Simulation summary

double perovskite BaMn2O6Y (#12); r2SCAN+U; formation energy: -2.7 eV per atom
AgCl6Cs2I (#139); hybrid DFT (HSE06); computed band gap: 0.5 eV
Bi2FNbO5 (#29); DFT (r2SCAN); distance to the next valence band: 0.02 eV
Y4MgAg5 (P4/mmm); DFT (r2SCAN); absorption of a small sphere in water (400 to 700 nm): 32 μm²/μm³; absorption of a small sphere in water (700 to 1350 nm): 6.7 μm²/μm³
AgCuF3 (C2/c); DFT (r2SCAN); distance to the next valence band of its spin: 0.00 eV
AsBr6Cs2Tl (#225); r2SCAN shifted to the HSE06 gap + SOC; refractive index at long wavelengths: 2.51; electronic permittivity: 6.32; refractive index at 589 nm: 2.99; onset of direct absorption at 1 per μm: 0.94 eV; computed onset above band gap: 0.15 eV; onset of direct absorption at 10 per μm: 1.98 eV
CdF4Ra (#36); DFT (r2SCAN); field gradient Vzz (Ra): 29.3 ×10²¹ V/m²; field gradient's asymmetry (Ra): 0.48; field gradient Vzz (Cd): -2.96 ×10²¹ V/m²; field gradient's asymmetry (Cd): 0.48
RbZn2MnCl8 (P-1); hybrid DFT (HSE06); computed band gap: 1.2 eV